Relaxed structures from a DFT study of the etch step (*NH)2(*O)SiF + HCl(g) → (*NH)2SiClF + *OH (HCl breaking the Si-O back bond) on amorphous Si2N2O with 1.7 NH2, 3.4 OH and 3.4 NH per nm²

They can include metastable forms, forms that only their symmetry keeps from distorting, and reference structures, such as a clean host or a free molecule. Many lattices were held, and may come from another functional. Learned potentials proposed many of the starting structures, and made any amorphous part.

A slab (1 F, 23 H, 38 N, 17 O and 35 Si atoms), relaxed in r2SCAN+rVV10 with the first 43 atoms held:
114
Lattice="10.922 0 0 0.0679 10.7905 0 0 0 25" pbc="T T F"
H 0.708 9.594 6
H 10.115 7.177 6.79
N 0.896 10.101 6.853
H 7.609 5.787 6.981
H 4.85 7.588 7.139
H 3.106 3.447 7.18
H 0.412 4.178 7.151
H 6.426 8.573 7.28
H 3.903 5.499 7.486
H 7.761 3.693 7.649
O 9.733 1.228 7.785
H 4.053 0.94 7.923
N 7.094 8.241 7.956
Si 10.594 10.637 7.956
N 2.712 3.195 8.079
Si 4.576 6.609 8.206
Si 7.427 6.565 8.23
Si 10.137 7.73 8.165
N 9.49 9.339 8.226
N 7.232 0.273 8.261
Si 1.631 9.395 8.302
H 3.095 9.39 8.338
N 7.762 3.069 8.437
Si 1.142 3.917 8.402
H 6.286 0.528 8.525
Si 8.35 1.501 8.583
N 0.922 7.84 8.628
Si 3.59 1.934 8.909
Si 7.85 9.495 8.861
N 6.018 6.035 9.082
N 8.939 6.819 9.06
N 0.775 10.541 9.269
N 3.588 7.161 9.469
O 0.424 2.97 9.571
N 1.164 5.246 9.554
Si 1.85 6.815 9.665
O 4.874 2.335 9.835
O 2.588 1.441 10.069
Si 8.107 3.356 10.133
N 8.503 1.684 10.305
N 9.365 4.446 10.44
Si 9.002 6.091 10.548
Si 0.161 4.258 10.594
Si 1.459 0.439 10.608
N 7.652 9.661 10.609
Si 6.164 5.466 10.73
N 6.687 3.829 10.954
Si 3.832 7.172 11.186
Si 7.765 0.54 11.258
Si 5.562 2.572 11.291
O 10.338 6.608 11.289
N 2.1 7.252 11.347
O 2.452 10.03 11.264
N 7.524 6.309 11.392
O 4.797 5.891 11.498
N 0.439 1.039 11.891
N 6.265 1.115 11.975
O 4.386 8.368 12.14
Si 1.806 8.779 12.064
N 0.136 9.109 12.081
O 4.58 3.381 12.28
N 0.424 4.021 12.321
Si 7.959 9.206 12.313
N 8.798 10.726 12.535
Si 10.424 7.64 12.552
Si 10.465 10.615 12.686
Si 0.842 2.421 12.868
Si 8.009 6.411 13.036
N 8.826 7.914 12.972
N 2.455 2.239 13.341
Si 5.915 0.168 13.444
N 6.623 9.322 13.394
Si 3.706 3.359 13.615
Si 10.739 5.07 13.709
N 0.362 6.738 13.705
N 2.307 8.675 13.715
Si 3.981 8.969 13.657
N 4.303 10.671 13.742
N 8.983 5.151 13.759
O 3.227 4.808 14.156
O 10.901 2.151 14.257
N 6.874 6.451 14.295
O 10.708 10.474 14.32
Si 3.256 1.125 14.415
O 6.62 0.94 14.721
Si 6.444 8.094 14.69
N 4.419 2.382 14.837
O 6.816 3.675 14.802
Si 1.369 7.679 14.772
N 4.775 8.207 14.95
Si 7.687 5.043 14.982
N 0.624 4.554 15.14
Si 0.338 0.884 15.227
Si 6.051 2.342 15.356
Si 2.235 5.033 15.445
H 4.249 7.463 15.405
N 2.019 0.659 15.505
H 0.346 3.669 15.536
H 10.775 9.088 15.522
N 2.352 6.689 15.782
O 0.506 8.484 15.903
O 7.392 8.486 15.972
H 7.431 9.429 16.159
H 2.282 10.721 16.185
N 8.067 5.211 16.618
O 10.521 1.02 16.663
H 9.56 1.087 16.659
F 2.744 4.204 16.7
H 2.167 6.915 16.755
H 8.558 6.044 16.915
N 6.406 2.252 17.026
H 8.342 4.401 17.155
H 6.091 1.432 17.527
H 6.205 3.074 17.581
